First-principles data

crystal & symmetry & theory & result \\
\hline
SnPt₄Ba₂As₃ & P4̄m2 & r²SCAN & ΔE_f -0.80 eV per atom \\
Ni2PdZn8 & C2/m & r²SCAN & real relative permittivity (n² − k²) at 633 nm -4.3; ε_2 at 633 nm 17 \\
Zn₂Ir₄TiGe & P4/mmm & r²SCAN & mean interband ε″ (800–2500 nm) 23 \\
SnCo₂La₂C & Immm & r²SCAN & density of states at the Fermi level 0.85 per eV per atom \\